Simulation summary

- Mg2RhIn (P63/mmc): DFT (r2SCAN) colour CIELAB (L*) 79, colour CIELAB (a*) -7, colour CIELAB (b*) 8, colour CIELAB (C*) 11
- tetragonal CaBi (P4/mmm): r²SCAN+rVV10 calculated band gap with spin-orbit coupling 0.00 eV
- tetragonal Cr2FeIr9 (P4/mmm): DFT (r2SCAN) magnetic moment 0.48 μB per atom
- Rb2LaNpO6 (Fm-3m): r²SCAN shifted to the HSE06 gap refractive index at long wavelengths 2.01, electronic permittivity 4.03, refractive index at 589 nm 2.07, Abbe number 20, onset of direct absorption at 1 per μm 4.07 eV, calculated onset above band gap 0.97 eV